{"formula": "Ga3AlP4", "sg": "P-43m", "xc": "r2SCAN", "E_form [eV/atom]": -0.58}
{"formula": "CuAsTeSe", "sg": "Pnma", "xc": "HSE06", "mean atomic volume [Å3/atom]": 24.6}